Simulation summary

HLE16 run on KAlS2 in No. 5, aluminum-site zinc (site 2 of 2), site fraction 1/8 finished: total spin moment per cell = 1.011 μ_B, highest spin moment of any atom = 0.271 μ_B
DFT-LDA run on ordered ZnSe0.5Te0.5 in No. 156, neutral zinc vacancy (site 6 of 8), 48-atom simulation cell (remark: doubtful) finished: total spin moment per cell = 0.222 μ_B, highest spin moment of any atom = 0.059 μ_B
r²SCAN run on SrBi2S4 in Cmcm, As substituting for S (next to 4 Bi), 6.25% As finished: total spin moment per cell = 1 μ_B, highest spin moment of any atom = 0.579 μ_B
r2SCAN+D3(BJ)-ATM run on Fr2CdSe2 in Ibam, neutral Cd vacancy, 30-atom cell finished: total spin moment per cell = 2 μ_B, highest spin moment of any atom = 0.330 μ_B
DD-RSH-CAM run on ordered Mg0.25Zn0.75O in No. 26, oxygen-site nitrogen (site 1 of 4), N doping level: 12.5% finished: total spin moment per cell = 1 μ_B, highest spin moment of any atom = 0.805 μ_B
r²SCAN run on La2NiPtO6 in C2/m, Cr substituting for Ni, 1 in 4 (remark: not the ground state; doubtful: the moment doesn't fit the electron count, so bands are partly filled on this k-mesh) finished: total spin moment per cell = 9.027 μ_B, highest spin moment of any atom = 2.645 μ_B
r²SCAN run on tetragonal SiS2 in No. 122, silicon-site lithium, site fraction 1/8 finished: total spin moment per cell = 0.999 μ_B, highest spin moment of any atom = 0.324 μ_B
PBE0-1/3 run on NaGdSe2 in R-3m, S substituting for Se, 7.14% S finished: total spin moment per cell = 49 μ_B, highest spin moment of any atom = 7.036 μ_B
TM run on RbScTe2 in No. 194, neutral rubidium interstitial, 32-atom simulation cell (remark: doubtful) finished: total spin moment per cell = 0.269 μ_B, highest spin moment of any atom = 0.022 μ_B
GGA-PBEsol run on ZrCoCu4 in No. 216, neutral cobalt vacancy, 24-atom simulation cell (remark: doubtful) finished: total spin moment per cell = 1.385 μ_B
HSE run on Tl2PdHg2Cl8 in No. 12, thallium-site cadmium, site fraction 1/4 (remark: doubtful) finished: total spin moment per cell = 1 μ_B, highest spin moment of any atom = 0.684 μ_B
GGA-PBEsol run on ScAgCr2O8 in No. 119, neutral oxygen vacancy (2-fold site), 36-atom simulation cell finished: total spin moment per cell = 2 μ_B, highest spin moment of any atom = 0.887 μ_B
DFT-LDA run on Ge3N4 in No. 141, germanium-site molybdenum (6-fold site), site fraction 1/12 (remark: doubtful: the moment doesn't fit the electron count, so bands are partly filled on this k-mesh) finished: total spin moment per cell = 1.597 μ_B, highest spin moment of any atom = 1.153 μ_B
r²SCAN run on Co2GaGe in No. 225, neutral germanium vacancy, 32-atom simulation cell (remark: doubtful) finished: total spin moment per cell = 9.882 μ_B
HSE run on VPt3Se6Te2 in No. 164, platinum-site chromium (next to 6 Te), site fraction 1/9 finished: total spin moment per cell = 6.601 μ_B, highest spin moment of any atom = 3.170 μ_B
r2SCAN+D3(BJ) run on Ca6S5 in No. 12, sulfur-site antimony (site 3 of 3), site fraction 1/15 finished: total spin moment per cell = 1 μ_B, highest spin moment of any atom = 0.030 μ_B
HSE run on NpSi3 in No. 123, neptunium-site hafnium, site fraction 1/8 (remark: doubtful) finished: total spin moment per cell = 3.195 μ_B
r2SCAN+rVV10 run on double perovskite LiLa2SbO6, neutral hydrogen at an interstitial site, 40-atom simulation cell finished: total spin moment per cell = 1 μ_B, highest spin moment of any atom = 0.166 μ_B
r²SCAN run on WN2 in No. 227, tungsten-site vanadium, V doping level: 25% (remark: doubtful) finished: total spin moment per cell = 0.245 μ_B, highest spin moment of any atom = 0.035 μ_B
GGA-PBEsol run on In8PAs7 in Cm, Fe substituting for In (site 5 of 8), 1 in 16 (remark: doubtful: the moment doesn't fit the electron count, so bands are partly filled on this k-mesh) finished: total spin moment per cell = 3.222 μ_B, highest spin moment of any atom = 2.656 μ_B
DFT-LDA run on ordered BeSe0.5Te0.5 in No. 122, tellurium-site bismuth, site fraction 1/16 (remark: doubtful: the moment doesn't fit the electron count, so bands are partly filled on this k-mesh) finished: total spin moment per cell = 0.730 μ_B, highest spin moment of any atom = 0.176 μ_B
SCAN+rVV10 run on Sn7Si5 in No. 6, silicon-site manganese (site 4 of 5), site fraction 1/10 (remark: doubtful: the moment doesn't fit the electron count, so bands are partly filled on this k-mesh) finished: total spin moment per cell = 3.816 μ_B, highest spin moment of any atom = 3.957 μ_B
vdW-DF-cx run on MgZn2Se2Te in No. 4, neutral hydrogen at an interstitial site, 24-atom simulation cell (remark: doubtful) finished: total spin moment per cell = 0.332 μ_B, highest spin moment of any atom = 0.055 μ_B
r2SCAN+rVV10 run on WMo3S2Te6 in Imm2, neutral Te vacancy (next to 3 Mo), 24-atom cell (remark: doubtful: the moment doesn't fit the electron count, so bands are partly filled on this k-mesh) finished: total spin moment per cell = 2.125 μ_B, highest spin moment of any atom = 0.670 μ_B
PBEsol+U run on LiNiSO4F in P-1, Pb substituting for Li, 1 in 4 (remark: doubtful: the moment doesn't fit the electron count, so bands are partly filled on this k-mesh) finished: total spin moment per cell = 0.570 μ_B, highest spin moment of any atom = 1.730 μ_B
Hartree-Fock run on BaPbHf2O6 in Amm2, Ga substituting for Pb, 1 in 4 finished: total spin moment per cell = 1 μ_B, highest spin moment of any atom = 0.226 μ_B
MGGAC run on zinc-blende MgSe in F-43m, Rh substituting for Mg, 6.25% Rh finished: total spin moment per cell = 3.001 μ_B, highest spin moment of any atom = 2.085 μ_B
r2SCAN+D3(BJ) run on Mo2S2SeTe in No. 187, neutral selenium vacancy, 36-atom simulation cell finished: total spin moment per cell = 0.084 μ_B, highest spin moment of any atom = 0.022 μ_B
DFT-LDA run on CsPbBr3 in No. 167, lead-site gallium, site fraction 1/6 (remark: doubtful: the moment doesn't fit the electron count, so bands are partly filled on this k-mesh) finished: total spin moment per cell = 0.532 μ_B, highest spin moment of any atom = 0.150 μ_B
r2SCAN+rVV10 run on half-Heusler TiPtGe in F-43m, Cr substituting for Ge, 1 in 8 finished: total spin moment per cell = 2 μ_B, highest spin moment of any atom = 3.181 μ_B
HSE run on UCu5 in No. 216, neutral antisite copper on the uranium sublattice, 24-atom simulation cell (remark: doubtful: the cells may be in different spin or electronic states, so their differences needn't come from the stated change) finished: total spin moment per cell = 6.929 μ_B
LAK run on CrTiHfN3 in No. 156, neutral hafnium vacancy, 24-atom simulation cell (remark: not the ground state; doubtful) finished: total spin moment per cell = 7.307 μ_B